Simulation summary

Within optB88-vdW//rev-vdW-DF2, Mo(acac)3(ads) → Mo(acac)2(ads) + acac(ads) on acac-precovered Mo(110) (1.1 acac/nm²) (1.75 nm² cell, acac: acetylacetonate) (remark: the same calculation in rev-vdW-DF2 missed its lab check on clean surfaces' barriers; the barrier may be far too high, as the path may not begin at the reactant's lowest pose; the layer rearranges into a higher form than its reference, and a lower one may exist; close to its periodic image, so may depend on the cell's size; the search may have missed a lower arrangement of the layer; no saddle, and the path may rise further) is found to have a maximum energy along the proposed reaction path, relative to the gas-phase reactant of -5.35 eV. Within r2SCAN+rVV10//rev-vdW-DF2, SiH<sub>3</sub>CH<sub>3</sub>* → SiH<sub>2</sub>CH<sub>3</sub>* + H* on the Si-terminated tetragonal MoSi<sub>2</sub>(112) surface with 6.5 CH<sub>3</sub>/nm² preadsorbed (periodic surface cell of 1.24 square nanometres) (remark: the same calculation in rev-vdW-DF2 missed its lab check on clean surfaces' barriers; the layer has a lower arrangement that the search missed; the barrier may be far too high, as the path may not begin at the reactant's lowest pose; the surface itself rearranges; counts from the reactant's rearranged layer; the top may be too high, as its layer is in a higher form than the reactant's; may include a further rebuilding of the surface; the barrier may be far too high, as the top wasn't joined to the reactant; no saddle, as the path falls straight to the products) is found to have a maximum energy along the proposed reaction path, relative to the gas-phase reactant of 0.47 eV. the dissociation of adsorbed SiH<sub>3</sub>Cl into adsorbed SiH<sub>2</sub>Cl and H on the Cl-covered, Si-terminated NbSi<sub>2</sub>(10-12) surface (9.1 Cl nm⁻²) (periodic surface cell of 1.53 square nanometres) was studied in optB88-vdW//rev-vdW-DF2 (remark: the same calculation in rev-vdW-DF2 missed its lab check on clean surfaces' barriers; the layer has a lower arrangement that the search missed; the surface itself rearranges; counts from the reactant's rearranged layer; the top may be too high, as its layer is in a higher form than the reactant's; the search may have missed a lower arrangement of the layer; may include a further rebuilding of the surface; the barrier may be far too high, as the top wasn't joined to the reactant; no saddle, as the path falls straight to the products), where its maximum energy along the proposed reaction path, relative to the gas-phase reactant equals 0.42 eV.